Computed values

amorphous InGaZnO4, H atom (neighbours Ga at 1.90 Å (which has 4 O), In at 1.97 Å (5 O); nearest O at 2.48 and 2.61 Å) at an O vacancy holding one H (charge +1; as H on metal; the missing O was bonded to 1 In and 2 Ga; nearest metals Ga at 1.9 Å, Ga at 2.1 Å, In at 2.3 Å, Zn at 2.8 Å and Zn at 3.1 Å) | r2SCAN (remark: such values missed their lab check, which had only other elements; a learned potential made the glass; includes a lasting rearrangement of the glass) | quadrupole coupling C_Q of ²H: 0.045 MHz | field-gradient asymmetry η: 0.21